formula	space group	case	functional	remark	electron affinity [eV]
Al₃GaN₂P₂(010) slab	Cm	5.2 Å thick layer	DFT (PBEsol)	-	4.00
Bi2Sb4S3Te6	Cm	sheet, 2 layers	PBEsol+D3(BJ)	-	4.52
Cs2IrFCl5	I4mm	(100) surface, 10.7 Å film	r2SCAN+D3(BJ)	doubtful: the smearing may have much effect on the result	6.03
TaO₂(001) slab	P2₁/c	10.1 Å thick layer	DFT (r2SCAN)	-	3.71
CuAgCs₂Br₆(100) slab	I4/mmm	3.7 Å thick layer	hybrid DFT (HSE06)	-	5.51
ScYRb₂S₄(112̄0) slab	P3̄m1	5.9 Å thick layer	DFT (PBEsol)	-	2.61
ZnLiKTe₂(100) slab	I4̄m2	17.3 Å thick layer	vdW-DF3-opt2	-	3.42
Zn₂SnMgO₄(010) slab	Cm	8.4 Å thick layer	DFT-LDA	-	3.39
CoPS(100) slab	P2₁/c	10.7 Å thick layer	vdW-DF3-opt1	-	4.94
Cs2CeCl6	Fm-3m	(111) surface, 6.1 Å film	DFT (PBEsol)	-	5.14
Sn₂Pb₂S₃Se(110) slab	P4mm	8.8 Å thick layer	hybrid DFT (HSE06)	-	3.32
CuAsO2	P-1	sheet, 3 layers	rVV10	-	3.30